Compound; Space group; Theory; Shear modulus G [GPa]; Young's modulus E [GPa]
NaPt4Si4; No. 97; r2SCAN; 50; 134
Hg12Cd11VO24; No. 12; r2SCAN; 14; 39
Ti8ON7; No. 225; r²SCAN+rVV10; 190; 468
Nd2Ni2In; No. 127; r2SCAN; 33; 86